DFT results

C replacing O, plus added H, near the interface of an amorphous Al2O3 layer on amorphous InGa3Zn2O8 (a-InGa3Zn2O8 side of interface 1, d = 5.9 Å) was studied in HISS (remark: one site in one model; shallow levels aren't counted; the passivant doesn't stay bonded at the defect; includes a wider rearrangement of the stack; its depth differs with its charge), where its equilibrium trap charge state with EF at Ev of a-InGa3Zn2O8 equals 7 e and its most stable charge state when EF lies at the CBM of a-InGa3Zn2O8 equals 1 e.